Computed values

| compound | symmetry | method | remark | result | expt. |
|---|---|---|---|---|---|
| ZnInGaSe4 | I-4 | r2SCAN+rVV10 | - | ε(0) 10.2 | - |
| CeCl2F6 | Immm | r2SCAN+rVV10 | - | enthalpy of formation -2.35 eV/atom | - |
| TaO2F (tantalum dioxyfluoride) | P4/mmm | HSE06 hybrid DFT | without LO-TO splitting | highest phonon wavenumber at q = 0 (without LO–TO splitting) 525 cm⁻¹ | - |
| Nb3SbS6 | P-62m | r2SCAN meta-GGA | - | crystallographic density Dx 4.80 g/cm^3; signed distance to the hull of all other phases (positive above) 103 meV/atom; cohesive energy 4.97 eV/atom; DOS(EF) 0.15 per eV per atom | - |
| Na3VO4 (sodium orthovanadate) | P-43m | r2SCAN meta-GGA | - | dh 0.0 pC/N; maximum shear piezoelectric coefficient 21.9 pC/N; max. thickness-shear k² 20.1 % | - |
| MgGa8 | I4/mmm | r2SCAN meta-GGA | - | volume per atom 17.9 Å^3/atom | - |
| CaZrO3 (calcium zirconate) | R3c | DFT (PBEsol) | - | crystallographic density Dx 4.56 g/cm^3 | CaZrO3 (perovskite type, Pnma): density 4.621 g/cm³ (X-ray cell volume) |
| LiCu3Sn3O8 | R-3m | r2SCAN meta-GGA | - | volume per atom 13.2 Å^3/atom | - |